neutral Se atom interacting with a neutral Zr atom in vacuum, lowest electronic state found, head-on collision, vs. center-of-mass energy
functional: scalar-relativistic LDA
remark: not checked against measurements
r_min at 1 eV: 1.733 Å
r_min at 3 eV: 1.688 Å
r_min at 10 eV: 1.574 Å
r_min at 30 eV: 1.390 Å
r_min at 100 eV: 1.118 Å
r_min at 300 eV: 0.861 Å

neutral N atom interacting with a neutral Si atom in vacuum, lowest electronic state found, head-on collision, vs. center-of-mass energy
functional: scalar-relativistic LDA
remark: not checked against measurements
r_min at 1000 eV: 0.3043 Å

an isolated pair of neutral B and P atoms, lowest electronic state found, head-on collision, by centre-of-mass energy
functional: scalar-relativistic r2SCAN
remark: not checked against measurements
r_min at 1000 eV: 0.2758 Å
r_min at 3000 eV: 0.1505 Å

an isolated pair of neutral Se and Nb atoms, lowest electronic state found, head-on collision, by centre-of-mass energy
functional: scalar-relativistic LDA
remark: not checked against measurements
r_min at 1000 eV: 0.623 Å
r_min at 3000 eV: 0.4473 Å

neutral Ar atom interacting with a neutral Pd atom in vacuum, lowest electronic state found, head-on collision, vs. center-of-mass energy
functional: scalar-relativistic PBE0
remark: not checked against measurements
r_min at 1 eV: 1.983 Å
r_min at 3 eV: 1.791 Å
r_min at 10 eV: 1.550 Å
r_min at 30 eV: 1.305 Å
r_min at 100 eV: 1.028 Å
r_min at 300 eV: 0.803 Å

neutral Ca atom interacting with a neutral Hf atom in vacuum, lowest electronic state found, head-on collision, vs. center-of-mass energy
functional: scalar-relativistic ωB97M-V
remark: not checked against measurements
r_min at 300 eV: 0.839 Å
r_min at 1000 eV: 0.605 Å
r_min at 3000 eV: 0.4314 Å

an isolated pair of neutral Cs and Hf atoms, lowest electronic state found, head-on collision, by centre-of-mass energy
functional: scalar-relativistic Hartree-Fock
remark: not checked against measurements
r_min at 300 eV: 1.017 Å
r_min at 1000 eV: 0.751 Å
r_min at 3000 eV: 0.553 Å

neutral Co atom interacting with a neutral Ru atom in vacuum, lowest electronic state found, head-on collision, vs. center-of-mass energy
functional: scalar-relativistic MP2
remark: not checked against measurements; far from CCSD(T), as second order isn't enough
r_min at 30 eV: 1.209 Å

neutral Cr atom interacting with a neutral Ir atom in vacuum, lowest electronic state found, head-on collision, vs. center-of-mass energy
functional: scalar-relativistic ωB97M-V
remark: not checked against measurements; lacks spin-orbit coupling, which matters here
r_min at 1 eV: 1.699 Å
r_min at 3 eV: 1.607 Å
r_min at 10 eV: 1.454 Å
r_min at 30 eV: 1.279 Å
r_min at 100 eV: 1.059 Å

neutral Mo atom interacting with a neutral Au atom in vacuum, lowest electronic state found, head-on collision, vs. center-of-mass energy
functional: scalar-relativistic PBE0
remark: not checked against measurements
r_min at 1000 eV: 0.733 Å
r_min at 3000 eV: 0.536 Å

neutral Zn atom interacting with a neutral Te atom in vacuum, lowest electronic state found, head-on collision, vs. center-of-mass energy
functional: scalar-relativistic LDA
remark: not checked against measurements
r_min at 1000 eV: 0.639 Å
r_min at 3000 eV: 0.4583 Å

an isolated pair of neutral Cl and Y atoms, lowest electronic state found, head-on collision, by centre-of-mass energy
functional: scalar-relativistic PBE0
remark: not checked against measurements
r_min at 1 eV: 1.760 Å
r_min at 3 eV: 1.701 Å
r_min at 10 eV: 1.559 Å
r_min at 30 eV: 1.347 Å
r_min at 100 eV: 1.055 Å
r_min at 300 eV: 0.794 Å

an isolated pair of neutral As and Cs atoms, lowest electronic state found, head-on collision, by centre-of-mass energy
functional: scalar-relativistic LDA
remark: not checked against measurements
r_min at 1000 eV: 0.673 Å
r_min at 3000 eV: 0.4741 Å

neutral Ar atom interacting with a neutral Re atom in vacuum, lowest electronic state found, head-on collision, vs. center-of-mass energy
functional: scalar-relativistic LDA
remark: not checked against measurements; lacks spin-orbit coupling, which matters here
r_min at 1 eV: 2.241 Å
r_min at 3 eV: 1.936 Å
r_min at 10 eV: 1.620 Å
r_min at 30 eV: 1.356 Å
r_min at 100 eV: 1.072 Å

neutral Be atom interacting with a neutral As atom in vacuum, lowest electronic state found, head-on collision, vs. center-of-mass energy
functional: scalar-relativistic PBE0
remark: not checked against measurements
r_min at 1 eV: 1.583 Å
r_min at 3 eV: 1.473 Å
r_min at 10 eV: 1.254 Å
r_min at 30 eV: 0.989 Å
r_min at 100 eV: 0.707 Å
r_min at 300 eV: 0.505 Å

neutral Kr atom interacting with a neutral Sr atom in vacuum, lowest electronic state found, head-on collision, vs. center-of-mass energy
functional: scalar-relativistic LDA
remark: not checked against measurements
r_min at 1 eV: 2.506 Å
r_min at 3 eV: 2.197 Å
r_min at 10 eV: 1.856 Å
r_min at 30 eV: 1.534 Å
r_min at 100 eV: 1.181 Å
r_min at 300 eV: 0.886 Å

neutral Li atom interacting with a neutral Fe atom in vacuum, lowest electronic state found, head-on collision, vs. center-of-mass energy
functional: scalar-relativistic Hartree-Fock
remark: not checked against measurements
r_min at 3 eV: 1.680 Å
r_min at 10 eV: 1.163 Å
r_min at 30 eV: 0.875 Å
r_min at 100 eV: 0.620 Å
r_min at 300 eV: 0.4185 Å
r_min at 1000 eV: 0.2597 Å

neutral Zn atom interacting with a neutral Mo atom in vacuum, lowest electronic state found, head-on collision, vs. center-of-mass energy
functional: scalar-relativistic PBE0
remark: not checked against measurements
r_min at 1 eV: 2.142 Å
r_min at 3 eV: 1.937 Å
r_min at 10 eV: 1.640 Å
r_min at 30 eV: 1.354 Å
r_min at 100 eV: 1.066 Å
r_min at 300 eV: 0.825 Å

an isolated pair of neutral Ga and In atoms, lowest electronic state found, head-on collision, by centre-of-mass energy
functional: scalar-relativistic Hartree-Fock
remark: not checked against measurements
r_min at 1000 eV: 0.634 Å
r_min at 3000 eV: 0.4574 Å

neutral O atom interacting with a neutral Si atom in vacuum, lowest electronic state found, head-on collision, vs. center-of-mass energy
functional: scalar-relativistic ωB97M-V
remark: not checked against measurements
r_min at 1000 eV: 0.3179 Å
r_min at 3000 eV: 0.1874 Å

an isolated pair of neutral W and Os atoms, lowest electronic state found, head-on collision, by centre-of-mass energy
functional: scalar-relativistic PBE0
remark: not checked against measurements; lacks spin-orbit coupling, which matters here
r_min at 1 eV: 1.709 Å
r_min at 3 eV: 1.664 Å
r_min at 10 eV: 1.559 Å
r_min at 30 eV: 1.408 Å
r_min at 100 eV: 1.195 Å

neutral H atom interacting with a neutral Ar atom in vacuum, lowest electronic state found, head-on collision, vs. center-of-mass energy
functional: scalar-relativistic ωB97M-V
remark: not checked against measurements
r_min at 1000 eV: 0.1261 Å
r_min at 3000 eV: 0.0591 Å

neutral F atom interacting with a neutral Nb atom in vacuum, lowest electronic state found, head-on collision, vs. center-of-mass energy
functional: scalar-relativistic MP2
remark: not checked against measurements
r_min at 1000 eV: 0.4519 Å

neutral H atom interacting with a neutral Ne atom in vacuum, lowest electronic state found, head-on collision, vs. center-of-mass energy
functional: scalar-relativistic PBE0
remark: not checked against measurements
r_min at 1 eV: 1.417 Å
r_min at 3 eV: 1.043 Å
r_min at 10 eV: 0.667 Å
r_min at 30 eV: 0.4728 Å
r_min at 100 eV: 0.311 Å
r_min at 300 eV: 0.1885 Å

an isolated pair of neutral Zr and Au atoms, lowest electronic state found, head-on collision, by centre-of-mass energy
functional: scalar-relativistic Hartree-Fock
remark: not checked against measurements
r_min at 1000 eV: 0.727 Å
r_min at 3000 eV: 0.530 Å

neutral Cu atom interacting with a neutral Lu atom in vacuum, lowest electronic state found, head-on collision, vs. center-of-mass energy
functional: scalar-relativistic LDA
remark: not checked against measurements
r_min at 1000 eV: 0.643 Å
r_min at 3000 eV: 0.4692 Å

neutral Kr atom interacting with a neutral W atom in vacuum, lowest electronic state found, head-on collision, vs. center-of-mass energy
functional: scalar-relativistic r2SCAN
remark: not checked against measurements; lacks spin-orbit coupling, which matters here
r_min at 1 eV: 2.408 Å
r_min at 3 eV: 2.104 Å
r_min at 10 eV: 1.769 Å
r_min at 30 eV: 1.490 Å
r_min at 100 eV: 1.187 Å

neutral Ca atom interacting with a neutral Ir atom in vacuum, lowest electronic state found, head-on collision, vs. center-of-mass energy
functional: scalar-relativistic CCSD(T)
remark: not checked against measurements; lacks spin-orbit coupling, which matters here
r_min at 1 eV: 1.770 Å
r_min at 3 eV: 1.672 Å
r_min at 10 eV: 1.507 Å
r_min at 30 eV: 1.314 Å
r_min at 100 eV: 1.071 Å

an isolated pair of neutral Fe and Y atoms, lowest electronic state found, head-on collision, by centre-of-mass energy
functional: scalar-relativistic r2SCAN
remark: not checked against measurements
r_min at 1000 eV: 0.586 Å
r_min at 3000 eV: 0.4067 Å

neutral V atom interacting with a neutral Co atom in vacuum, lowest electronic state found, head-on collision, vs. center-of-mass energy
functional: scalar-relativistic MP2
remark: not checked against measurements
r_min at 100 eV: 0.884 Å
r_min at 300 eV: 0.693 Å
r_min at 1000 eV: 0.510 Å

neutral H atom interacting with a neutral Cu atom in vacuum, lowest electronic state found, head-on collision, vs. center-of-mass energy
functional: scalar-relativistic CCSD(T)
remark: not checked against measurements
r_min at 1000 eV: 0.1584 Å
r_min at 3000 eV: 0.0796 Å

neutral Na atom interacting with a neutral Ga atom in vacuum, lowest electronic state found, head-on collision, vs. center-of-mass energy
functional: scalar-relativistic CCSD(T)
remark: not checked against measurements
r_min at 1000 eV: 0.4383 Å
r_min at 3000 eV: 0.2887 Å